| Compound | System | Functional | Ground-state Bader charge of Se [e] |
|---|---|---|---|
| GaAs | nitrogen replacing arsenic neighboring selenium replacing arsenic, charge +1, atom: Se with 4 Ga at 2.54 to 2.65 Å, part of the defect | r2SCAN meta-GGA | -0.74 |